[r2SCAN ΔSCF] a-In–Ga–Zn–O with cation ratio In:Ga:Zn = 2:1:3, Zn atom (with a share of the trapped electrons; neighbours O at 2.01, 2.05 and 2.09 Å; nearest metal In at 2.77 Å; 3.52 Å from the defect) at interstitial H (charge -1; as a hydroxyl; nearest metals Zn at 2.5 Å, In at 2.5 Å, Zn at 2.5 Å, Zn at 2.6 Å and In at 2.7 Å) (remark: not checked against measurements; a learned potential made the glass; it may ionize in a larger cell; metals trap two of the electrons, and in HSE06 such forms are almost never as stable as charge +1; without the cell's charged background, about 0.2 eV higher per unit of positive charge): Zn 2p chemical shift in binding energy, referenced to the average of all Zn sites in the defect-free film = -0.36 eV
[r2SCAN ΔSCF] amorphous In-Ga-Zn oxide (In:Ga:Zn = 1:1:2), Zn atom (neighbours O at 1.99, 2.00 and 2.01 Å; H at 1.60 Å; nearest metal Zn at 2.66 Å; 1.6 Å from the defect) at interstitial H (charge -1; as H on metal; nearest metals Zn at 1.6 Å, Zn at 1.9 Å, Ga at 2.5 Å, Zn at 2.6 Å and Ga at 3.0 Å) (remark: not checked against measurements; a learned potential made the glass; usually not the lowest form at this charge; without the cell's charged background, about 0.2 eV higher per unit of positive charge): Zn 2p chemical shift in binding energy, referenced to the average of all Zn sites in the defect-free film = 0.03 eV
[LAK ΔSCF on r2SCAN geometries] a-In–Ga–Zn–O with cation ratio In:Ga:Zn = 4:1:1, metal atom (of those within 4 Å) whose 1s level changes most at interstitial H (charge +1) (remark: not checked against measurements; a learned potential made the glass; without the cell's charged background, about 0.2 eV higher per unit of positive charge; some sites include a lasting rearrangement of the glass): average Zn 2p binding energy shift for 4 sites occupied by Zn, with respect to the Zn average in the defect-free film = -0.04 eV, Zn 2p CLS (min. of 4 Zn sites, site BE minus average Zn BE in the defect-free film) = -0.55 eV, highest zinc 2p binding-energy shift among the 4 sites occupied by zinc, with that element's mean in the defect-free film taken as zero = 0.41 eV
[LAK ΔSCF on r2SCAN geometries] a-In–Ga–Zn–O with cation ratio In:Ga:Zn = 2:1:2, Zn atom (neighbours O at 1.90, 1.92 and 1.94 Å; nearest metal Zn at 2.77 Å; 2.52 Å from the defect) at an O vacancy (charge +2; the missing O was bonded to 2 In and 1 Zn; nearest metals In at 2.2 Å, In at 2.3 Å, Zn at 2.5 Å, Zn at 2.9 Å and Ga at 3.5 Å) (remark: not checked against measurements; a learned potential made the glass; without the cell's charged background, about 0.2 eV higher per unit of positive charge): Zn 2p chemical shift in binding energy, referenced to the average of all Zn sites in the defect-free film = 1.19 eV
[LAK ΔSCF on r2SCAN geometries] amorphous oxide of Ga and Zn in the atomic ratio 5:1, Zn atom (with a share of the trapped electrons; neighbours O at 1.91, 1.99 and 2.16 Å; nearest metal Ga at 2.34 Å; 2.56 Å from the defect) at interstitial H (charge -1; as a hydroxyl; nearest metals Zn at 2.5 Å, Ga at 2.5 Å, Zn at 2.6 Å, Ga at 2.8 Å and Ga at 3.0 Å) (remark: not checked against measurements; a learned potential made the glass; metals trap two of the electrons; without the cell's charged background, about 0.2 eV higher per unit of positive charge): Zn 2p chemical shift in binding energy, referenced to the average of all Zn sites in the defect-free film = -0.74 eV
[r2SCAN ΔSCF] amorphous oxide of In and Zn in the atomic ratio 1:2, Zn atom (neighbours O at 1.95, 2.03, 2.03 and 2.09 Å; nearest metal Zn at 2.86 Å; 3.27 Å from the defect) at an O vacancy (charge +2; the missing O was bonded to 1 In and 3 Zn; nearest metals Zn at 1.6 Å, Zn at 2.2 Å, Zn at 2.2 Å, In at 3.2 Å and In at 3.3 Å) (remark: not checked against measurements; a learned potential made the glass; includes a lasting rearrangement of the glass; without the cell's charged background, about 0.2 eV higher per unit of positive charge): Zn 2p chemical shift in binding energy, referenced to the average of all Zn sites in the defect-free film = 0.35 eV
[LAK ΔSCF on r2SCAN geometries] amorphous oxide of In and Zn in the atomic ratio 1:5, nearest metal to an H on metal at an O vacancy holding one H (charge -1; with two electrons trapped on metals) (remark: not checked against measurements; a learned potential made the glass; without the cell's charged background, about 0.2 eV higher per unit of positive charge; most sites may ionize in a larger cell; some sites include a lasting rearrangement of the glass; most sites are probably less stable than at charge +1): average Zn 2p binding energy shift for 16 sites occupied by Zn, with respect to the Zn average in the defect-free film = 0.17 eV, Zn 2p CLS (min. of 16 Zn sites, site BE minus average Zn BE in the defect-free film) = -0.28 eV, highest zinc 2p binding-energy shift among the 16 sites occupied by zinc, with that element's mean in the defect-free film taken as zero = 0.67 eV
[HSE06 ΔSCF on r2SCAN geometries] amorphous In-Ga-Zn oxide (In:Ga:Zn = 5:1:3), Zn atom (neighbours O at 1.90, 1.91, 2.02 and 2.04 Å; nearest metal Zn at 2.86 Å; 2.56 Å from the defect) at interstitial H (charge +1; as a hydroxyl; nearest metals Zn at 2.3 Å, Zn at 2.4 Å, Zn at 2.6 Å, In at 2.8 Å and Zn at 3.0 Å) (remark: not checked against measurements; a learned potential made the glass; without the cell's charged background, about 0.2 eV higher per unit of positive charge): Zn 2p chemical shift in binding energy, referenced to the average of all Zn sites in the defect-free film = 0.28 eV
[r2SCAN ΔSCF] amorphous oxide of Ga and Zn in the atomic ratio 1:1, Zn atom (neighbours O at 1.91, 2.00 and 2.05 Å; H at 1.62 Å; nearest metal Zn at 2.82 Å; 1.62 Å from the defect) at an O vacancy holding two H (charge 0; as two H on metals; the missing O was bonded to 2 Ga and 1 Zn; nearest metals Ga at 1.7 Å, Ga at 2.0 Å, Zn at 2.4 Å, Zn at 3.0 Å and Zn at 3.3 Å) (remark: not checked against measurements; a learned potential made the glass): Zn 2p chemical shift in binding energy, referenced to the average of all Zn sites in the defect-free film = 0.16 eV
[r2SCAN ΔSCF] gallium mononitride, Zn-on-Ga substitution paired with a Si-on-Ga substitution, charge 0, atom: Zn with 4 N at 2.00 to 2.10 Å, part of the defect (remark: such values missed their lab check, which had only other elements): Zn 2p XPS chemical shift vs. Zn on the Ga site (q = -1) = 0.56 eV, Zn 2p BE shift due to initial-state effects, relative to the Zn-on-Ga defect at q = -1 = 0.54 eV, core-hole screening contribution to the Zn 2p binding-energy shift with respect to substitutional Zn_Ga with charge -1 = 0.02 eV
[r2SCAN ΔSCF] a-In–Ga–Zn–O with cation ratio In:Ga:Zn = 1:4:1, Zn atom (neighbours O at 1.85, 1.97, 1.99 and 2.07 Å; nearest metal Ga at 2.79 Å), pristine structure from quench run 7 (remark: not checked against measurements; a learned potential made the glass): Zn 2p chemical shift in binding energy, referenced to the average of all Zn sites in the defect-free film = 0.21 eV
[r2SCAN ΔSCF] amorphous Ga-Zn oxide (Ga:Zn = 1:2), Zn atom (neighbours O at 1.90, 1.94 and 2.09 Å; H at 1.68 Å; nearest metal Zn at 3.04 Å; 1.68 Å from the defect) at an O vacancy holding one H (charge +1; as H on metal; the missing O was bonded to 1 Ga and 3 Zn; nearest metals Zn at 1.7 Å, Zn at 2.3 Å, Zn at 2.5 Å, Zn at 2.6 Å and Ga at 3.3 Å) (remark: not checked against measurements; a learned potential made the glass; includes a lasting rearrangement of the glass; without the cell's charged background, about 0.2 eV higher per unit of positive charge): Zn 2p chemical shift in binding energy, referenced to the average of all Zn sites in the defect-free film = -0.03 eV
[r2SCAN ΔSCF] amorphous oxide of In and Zn in the atomic ratio 1:1, Zn atom (neighbours O at 1.99, 2.00 and 2.06 Å; H at 1.66 Å; nearest metal Zn at 2.91 Å; 1.66 Å from the defect) at an O vacancy with one H 2.2 Å away (charge -1; as H on metal; the missing O was bonded to 2 In and 1 Zn; the metals nearest to the vacant site are Zn at 1.7 Å, In at 1.7 Å, In at 1.9 Å, Zn at 3.1 Å and Zn at 3.5 Å) (remark: not checked against measurements; a learned potential made the glass; it may ionize in a larger cell; metals trap two of the electrons, and in HSE06 such forms are almost never as stable as charge +1; without the cell's charged background, about 0.2 eV higher per unit of positive charge): Zn 2p chemical shift in binding energy, referenced to the average of all Zn sites in the defect-free film = -0.40 eV
[r2SCAN ΔSCF] cuprite (red copper oxide), Zn-on-Cu substitution paired with a Zn-on-Cu substitution, charge 0, atom: Zn with 2 O at 1.96 Å and 1 Zn at 2.34 Å, part of the defect (remark: such values missed their lab check, which had only other elements; less sure, as charge may have moved towards the hole): Zn 2p XPS chemical shift vs. Zn on the Cu site (q = +1) = -1.46 eV, core-hole screening contribution to the Zn 2p binding-energy shift with respect to substitutional Zn_Cu with charge +1 = 0.10 eV
[HSE06 ΔSCF] amorphous HfO2 on amorphous In3GaZn2O8, Zn atom (bonded to 4 O at 1.86 to 2.02 Å; 2.0 Å from the defect's centre; 1.9 Å into the amorphous In3GaZn2O8 from the interface) at N on O's site with added H (charge +5; spin moment 1 μB; 1.8 Å into the amorphous In3GaZn2O8 from the interface) in a stack (remark: atoms' shifts narrowly missed their lab check; one small model of the interface; the mean of any spin-split line; includes a wider rearrangement of the stack; atoms move off their sites): Zn 2p binding energy shift relative to the average inside the defect-free amorphous In3GaZn2O8 = 1.00 eV
[LAK ΔSCF on r2SCAN geometries] amorphous Ga-Zn oxide (Ga:Zn = 2:1), Zn atom (with a share of the trapped electrons; neighbours O at 1.97, 2.09 and 2.22 Å; nearest metal Zn at 2.39 Å; 3.76 Å from the defect) at interstitial H (charge -1; as a hydroxyl; nearest metals Ga at 2.4 Å, Zn at 2.5 Å, Zn at 3.1 Å, Ga at 3.1 Å and Zn at 3.2 Å) (remark: not checked against measurements; a learned potential made the glass; it may ionize in a larger cell; metals trap two of the electrons; without the cell's charged background, about 0.2 eV higher per unit of positive charge): Zn 2p chemical shift in binding energy, referenced to the average of all Zn sites in the defect-free film = -0.30 eV
[HSE06 ΔSCF on r2SCAN geometries] amorphous oxide of In and Zn in the atomic ratio 2:1, Zn atom (with a share of the trapped electrons; neighbours O at 1.94, 1.94 and 2.29 Å; nearest metal In at 2.72 Å; 2.82 Å from the defect) at an O vacancy holding one H (charge -1; as H on metal; the missing O was bonded to 4 In; nearest metals In at 1.7 Å, In at 2.4 Å, In at 2.5 Å, In at 2.5 Å and Zn at 2.8 Å) (remark: not checked against measurements; a learned potential made the glass; it may ionize in a larger cell; metals trap two of the electrons, and in HSE06 such forms are almost never as stable as charge +1; includes a lasting rearrangement of the glass; without the cell's charged background, about 0.2 eV higher per unit of positive charge): Zn 2p chemical shift in binding energy, referenced to the average of all Zn sites in the defect-free film = 0.24 eV
[LAK ΔSCF on r2SCAN geometries] amorphous oxide of Ga and Zn in the atomic ratio 1:5, Zn atom (with a share of the trapped electrons; neighbours O at 1.89 and 2.11 Å; nearest metal Zn at 2.40 Å; 4.18 Å from the defect) at interstitial H (charge -1; as a hydroxyl; nearest metals Zn at 2.3 Å, Zn at 2.3 Å, Ga at 2.4 Å, Zn at 2.4 Å and Zn at 2.6 Å) (remark: not checked against measurements; a learned potential made the glass; it may ionize in a larger cell; metals trap two of the electrons, and in HSE06 such forms are almost never as stable as charge +1; without the cell's charged background, about 0.2 eV higher per unit of positive charge): Zn 2p chemical shift in binding energy, referenced to the average of all Zn sites in the defect-free film = -0.34 eV
[LAK ΔSCF on r2SCAN geometries] a-In–Ga–Zn–O with cation ratio In:Ga:Zn = 1:1:4, Zn atom (neighbours O at 1.97, 2.04, 2.06 and 2.37 Å; H at 1.78 Å; nearest metal Zn at 2.98 Å; 1.78 Å from the defect) at an O vacancy holding two H (charge +2; as one H on metal and a hydroxyl; the missing O was bonded to 2 In and 2 Zn; nearest metals In at 1.9 Å, Zn at 2.1 Å, Zn at 2.2 Å, Ga at 3.1 Å and In at 3.2 Å) (remark: not checked against measurements; a learned potential made the glass; without the cell's charged background, about 0.2 eV higher per unit of positive charge): Zn 2p chemical shift in binding energy, referenced to the average of all Zn sites in the defect-free film = 0.59 eV
[HSE06 ΔSCF on r2SCAN geometries] amorphous In-Ga-Zn oxide (In:Ga:Zn = 1:3:2), Zn atom (neighbours O at 1.97, 2.02 and 2.12 Å; H at 1.61 Å; nearest metal Ga at 2.86 Å; 1.61 Å from the defect) at an O vacancy holding two H (charge 0; as two H on metals; the missing O was bonded to 1 Ga and 3 Zn; nearest metals Zn at 1.7 Å, Zn at 2.0 Å, Ga at 2.3 Å, Zn at 2.9 Å and Ga at 3.2 Å) (remark: not checked against measurements; a learned potential made the glass): Zn 2p chemical shift in binding energy, referenced to the average of all Zn sites in the defect-free film = 0.67 eV
[LAK ΔSCF on r2SCAN geometries] amorphous oxide of In and Zn in the atomic ratio 1:3, Zn atom (neighbours O at 1.91, 1.98 and 2.06 Å; H at 1.65 Å; nearest metal Zn at 2.69 Å; 1.65 Å from the defect) at an O vacancy holding one H (charge +1; as H on metal; the missing O was bonded to 1 In and 3 Zn; nearest metals Zn at 2.0 Å, Zn at 2.1 Å, In at 2.4 Å, Zn at 2.8 Å and Zn at 3.4 Å) (remark: not checked against measurements; a learned potential made the glass; without the cell's charged background, about 0.2 eV higher per unit of positive charge): Zn 2p chemical shift in binding energy, referenced to the average of all Zn sites in the defect-free film = 0.49 eV
[PBEsol ΔSCF on HSE06 geometries] a-SiO2/a-InGaZnO4 stack (model 2), Zn atom (bonded to 3 O at 1.94 to 2.01 Å and 1 N at 2.01 Å; bonded to the added N; 2.3 Å into the amorphous InGaZnO4 from the interface) at N on O's site with added H (charge +6; 0.2 Å into the amorphous InGaZnO4 from the interface) in a stack (remark: atoms' shifts narrowly missed their lab check; one small model of the interface; includes a wider rearrangement of the stack; an unsure alignment; a final state kept from drawing electrons into an empty level): Zn 2p binding energy shift relative to the average inside the defect-free amorphous InGaZnO4 = 1.68 eV, initial-state component of the Zn 2p binding-energy shift, referenced to the average peak position inside the pristine a-InGaZnO4 = 1.75 eV, final-state contribution to the Zn 2p core-level shift relative to the mean line inside defect-free amorphous InGaZnO4 = -0.07 eV
[HSE06 ΔSCF on r2SCAN geometries] a-In–Ga–Zn–O with cation ratio In:Ga:Zn = 3:1:1, Zn atom (neighbours O at 1.89, 1.96 and 2.05 Å; H at 1.61 Å; nearest metal In at 2.93 Å; 1.61 Å from the defect) at interstitial H (charge -1; as H on metal; nearest metals Zn at 1.6 Å, In at 1.9 Å, In at 3.0 Å, In at 3.4 Å and In at 3.5 Å) (remark: not checked against measurements; a learned potential made the glass; usually not the lowest form at this charge; without the cell's charged background, about 0.2 eV higher per unit of positive charge): Zn 2p chemical shift in binding energy, referenced to the average of all Zn sites in the defect-free film = 0.04 eV
[LAK ΔSCF on r2SCAN geometries] amorphous In-Ga-Zn oxide (In:Ga:Zn = 5:1:6), Zn atom (neighbours O at 1.97, 2.01 and 2.01 Å; H at 1.66 Å; nearest metal Zn at 2.85 Å; 1.66 Å from the defect) at an O vacancy holding two H (charge 0; as two H on metals; the missing O was bonded to 4 Zn; nearest metals Zn at 1.9 Å, Zn at 1.9 Å, Zn at 1.9 Å, Zn at 2.2 Å and Ga at 3.5 Å) (remark: not checked against measurements; a learned potential made the glass): Zn 2p chemical shift in binding energy, referenced to the average of all Zn sites in the defect-free film = 0.37 eV
[r2SCAN ΔSCF] a-In–Ga–Zn–O with cation ratio In:Ga:Zn = 1:3:6, Zn atom (neighbours O at 2.01, 2.02 and 2.06 Å; H at 1.69 Å; nearest metal Zn at 2.88 Å; 1.69 Å from the defect) at an O vacancy holding one H (charge +1; as H on metal; the missing O was bonded to 1 Ga and 3 Zn; nearest metals Zn at 1.8 Å, Zn at 1.8 Å, Zn at 2.7 Å, Zn at 2.9 Å and Ga at 2.9 Å) (remark: not checked against measurements; a learned potential made the glass; includes a lasting rearrangement of the glass; without the cell's charged background, about 0.2 eV higher per unit of positive charge): Zn 2p chemical shift in binding energy, referenced to the average of all Zn sites in the defect-free film = 0.43 eV